{"formula": "tetragonal Ge2Si", "sg": "I-4m2, no. 119", "case": "+1% biaxial strain parallel to (110)", "xc": "GLLB-SC", "hole mass (harmonic mean over directions) [m_e]": 0.118}
{"formula": "tetragonal CaAl2HfO6", "sg": "P4/mmm, no. 123", "case": "keeping the SrAl2HfO6 lattice", "xc": "PBEsol", "remark": "doubtful", "hole mass (harmonic mean over directions) [m_e]": 0.819}